1. cubic Be2HfCo [Fm-3m]: LDA volume per atom 11.0 Å^3/atom
2. rhombohedral LuNiFeO4 [R3m], +1.2% biaxial strain in the (0001) plane: PBE (remark: doubtful) net spin moment 0.71 μB/atom